Computed values

hybrid DFT (HSE06) gives a Pt$_{Ti}$ center in rutile titanium dioxide (1 out of 8) a calculated widest gap near the Fermi level of 2.568 eV and a calculated gap between filled and empty levels of 2.568 eV. Measurements on undoped TiO2 (rutile, P42/mnm) find a band gap of 3.05 eV (crystalline).
HISS gives a (11-20)-oriented surface of Au1 In1 Sc1 [P-6m2] (4.7 Å thick film) a calculated band gap of 0.00 eV.
DFT (LDA) gives a neutral Sb vacancy in Ag6InSb [P4/mmm] (32-atom cell, from the pure elements) (remark: doubtful: it includes the strain energy of another functional's geometry) a formation energy of 1.67 eV.
OFR2 predicts that Ba2 Hf2 O8 Zr1 [C2/m] has a mean electron effective mass of 1.34 electron masses.
HISS gives the (0001) surface of Ni3Ge2 [R-3m] (6.1 Å film) a work function of 4.79 eV.
DFT-PBEsol gives an Al$_{Ni}$ center in Ag1 Cu2 Ni1 [P4/mmm] (1 out of 8) a density of states within about 0.4 eV of the Fermi level of 0.548 states/eV per atom.
DFT-PBEsol predicts that a (100)-oriented surface of Ge3 Rh5 [Pbam] (10.8 Å thick film) has a density of states within about 0.2 eV of the Fermi level of 0.684 states/eV per atom.
DFT (r2SCAN) gives Ge substituting for Fe in LiFeSi2O6 [C2/c] (1 in 4) (remark: not the ground state) a calculated widest gap near the Fermi level of 1.734 eV and a calculated gap between filled and empty levels of 0.102 eV.
DFT-PBEsol predicts that an As$_{Bi}$ center in Bi1 Pd2 Te3 [P-3m1] (1 out of 6) has a substitution energy of 0.37 eV.
DFT (r2SCAN) predicts that a (110)-oriented surface of Nb1 O4 Ru1 [I4$_1$md] (4.8 Å thick film) has a surface energy of 1.27 J/m².
DFT-PBEsol gives V4MoRh5 [P4/mmm] a density of states within about 0.4 eV of the Fermi level of 1.001 states/eV per atom, a shear modulus (Hill average) of 121.3 GPa, a Young's modulus (Hill average) of 315.9 GPa, an elastic constant C11 of 488.2 GPa, an elastic constant C12 of 121.1 GPa and an elastic constant C13 of 187.4 GPa.
DFT (r2SCAN) predicts that a Si$_{C}$ center (next to 5 Hf and 1 Mo) in C4 Hf3 Mo1 [P-1] (1 out of 16) has a lattice constant a of 3.259 Å, a lattice constant b of 5.639 Å, a lattice constant c of 5.642 Å, a mean distance from the doped site to its 6 nearest neighbours of 2.458 Å and a change in volume per atom of 3.155 %.
DFT-PBEsol gives a neutral V$_{Er}$ center in MgAgAs-type ErAuSn (24 atoms/cell) a density of states within about 0.4 eV of the Fermi level of 1.899 states/eV per atom, a spin polarisation near the Fermi level of -72.29 %, a net spin moment of the cell of 18.73 μB and a largest spin moment on one atom of 2.579 μB.
r2SCAN+D3(BJ) gives S substituting for O (site 1 of 2) in BaO2 [Cmce] (1 in 16) a substitution energy of 0.45 eV.
HSEsol+SOC gives a two-dimensional crystal of tin arsenide (SnAs) [R3m] (N = 2 layers) an ionization potential of 5.17 eV.
DFT (r2SCAN) predicts that a film, in (100) orientation, of Co1 Ni1 Pt2 (~9 Å slab cut parallel to the {110} planes of the tetragonal parent structure) (remark: doubtful: the cell isn't fully relaxed) has a net magnetic moment of 0.97 μB per atom.